Calculated properties

| compound | system | theory | remark | result |
|---|---|---|---|---|
| amorphous In-Ga oxide (In:Ga = 1:5) | Ga atom (bonded to 4 O; 3.12 Å from the defect) at interstitial H (charge -1; as H on metal; nearest metals Ga at 1.6 Å, Ga at 2.1 Å, In at 2.9 Å, Ga at 3.0 Å and Ga at 3.0 Å) | DFT-r2SCAN | such values missed their lab check; a learned potential made the glass; usually not the lowest form at this charge | C_Q (e²qQ/h) of ⁷¹Ga 14.3 MHz; η (EFG) 0.37 |
| Ga2O3 in the amorphous phase | Ga atom (bonded to 4 O; 2.70 Å from the defect) at interstitial H (charge -1; as a hydroxyl; nearest metals Ga at 2.5 Å, Ga at 2.5 Å, Ga at 2.7 Å, Ga at 3.2 Å and Ga at 3.2 Å) | HSE06 on r²SCAN geometries | such values missed their lab check; a learned potential made the glass; metals trap two of the electrons | C_Q (e²qQ/h) of ⁷¹Ga 19.4 MHz |
| amorphous gallium zinc oxide with an atomic Ga:Zn ratio of 5:1 | Ga atom (bonded to 4 O; 3.11 Å from the defect) at interstitial H (charge -1; as a hydroxyl; nearest metals Ga at 2.3 Å, Ga at 2.4 Å, Ga at 2.4 Å, Zn at 2.7 Å and Ga at 3.1 Å) | LAK on r²SCAN geometries | such values missed their lab check; a learned potential made the glass; metals trap two of the electrons; includes a lasting rearrangement of the glass | C_Q (e²qQ/h) of ⁷¹Ga -25.0 MHz |
| amorphous In-Ga-Zn-O (In:Ga:Zn = 1:4:1) | Ga atom (bonded to 4 O; 3.97 Å from the defect) at an O vacancy (charge +2; the missing O was bonded to 2 Ga and 1 Zn; nearest metals Zn at 2.0 Å, Ga at 2.4 Å, Ga at 3.0 Å, Zn at 3.5 Å and In at 3.6 Å) | HSE06 on r²SCAN geometries | such values missed their lab check; a learned potential made the glass | C_Q (e²qQ/h) of ⁷¹Ga 24.7 MHz |
| amorphous In-Ga-Zn-O (In:Ga:Zn = 1:3:6) | Ga atom (bonded to 4 O; 2.48 Å from the defect) at interstitial H (charge -1; as a hydroxyl; nearest metals Zn at 2.5 Å, Ga at 2.5 Å, Zn at 2.5 Å, Ga at 2.7 Å and Zn at 3.0 Å) | HSE06 on r²SCAN geometries | such values missed their lab check; a learned potential made the glass; metals trap two of the electrons, and in HSE06 such forms are almost never as stable as charge +1; includes a lasting rearrangement of the glass | C_Q (e²qQ/h) of ⁷¹Ga 17.8 MHz |
| amorphous gallium zinc oxide with an atomic Ga:Zn ratio of 1:1 | Ga atom (bonded to 4 O; 3.03 Å from the defect) at an O vacancy holding two H (charge +2; as one H on metal and a hydroxyl; the missing O was bonded to 2 Ga and 1 Zn; nearest metals Zn at 1.7 Å, Ga at 1.8 Å, Ga at 3.0 Å, Ga at 3.1 Å and Ga at 3.6 Å) | HSE06 on r²SCAN geometries | such values missed their lab check; a learned potential made the glass; includes a lasting rearrangement of the glass | C_Q (e²qQ/h) of ⁷¹Ga -18.5 MHz |
| amorphous In-Ga-Zn-O (In:Ga:Zn = 3:2:1) | Ga atom (bonded to 4 O at 1.88 to 1.90 Å), defect-free, quenched sample 5 | DFT-r2SCAN | such values missed their lab check; a learned potential made the glass | C_Q (e²qQ/h) of ⁷¹Ga 12.5 MHz; η (EFG) 0.78 |
| InGaZnO4 in the amorphous phase | Ga atom (bonded to 4 O; 3.28 Å from the defect) at an O vacancy with one H 2.2 Å away (charge -1; as H on metal; the missing O was bonded to 1 Ga and 2 Zn; the metals nearest to the vacant site are Zn at 1.6 Å, Ga at 1.7 Å, Zn at 1.7 Å, Zn at 2.7 Å and Zn at 3.3 Å) | LAK on r²SCAN geometries | such values missed their lab check; a learned potential made the glass; it may ionize in a larger cell; metals trap two of the electrons, and in HSE06 such forms are almost never as stable as charge +1 | C_Q (e²qQ/h) of ⁷¹Ga -22.3 MHz |